Task: estimate the DFT-r2SCAN result for B substituting for Hf in HfZrO₄ (space group P2₁) (alloy with ordered site occupancies).
Answer: N_unpaired (q = +3) 0.0, N_unpaired (q = +2) 1, N_unpaired (q = +1) 0.0, N_unpaired (q = -1) 0.0 and local magnetic moment on the B atom in charge state +2, within its PAW sphere -0.01 Bohr magnetons

Task: estimate the DFT-r2SCAN result for Cu in an interstitial position in AlAs (remark: a lower state may be missing; the spin is unsure).
Answer: N_unpaired (q = +1) 0.0, N_unpaired (q = 0) 1, N_unpaired (q = -1) 0.0 and local magnetic moment on the Cu atom in charge state 0, within its PAW sphere 0.14 Bohr magnetons

Task: estimate the DFT-r2SCAN result for K substituting for C in 4H-SiC (at the 2b Wyckoff position with 4 Si nearest neighbours, average distance 1.88 Å) (remark: a lower state may be missing; the spin is unsure).
Answer: N_unpaired (q = +5) 0.0, N_unpaired (q = +4) 1, N_unpaired (q = +2) 1, N_unpaired (q = +1) 2, N_unpaired (q = -1) 2 and local magnetic moment on the K atom in charge state +4, within its PAW sphere 0.04 Bohr magnetons